DFT results

trigonal SnGeSi₂O₈ in P321, #150, P321 order with 0% unlike pairs / rigid-ion Morse (force field) / volume 19.2 Å³/atom
A15 Cr₃Ge, -1% biaxial strain in the (001) plane / PET-OMAD-S (machine-learned potential) / volume 11.4 Å³/atom
tetragonal Mg₂CdZnO₄ in P4/mmm, #123, -1% uniaxial strain along [110] / GGA-PBE / volume 11.0 Å³/atom
trigonal FeCo₈Ni in P3m1, #156 / EAM (force field) / volume 11.1 Å³/atom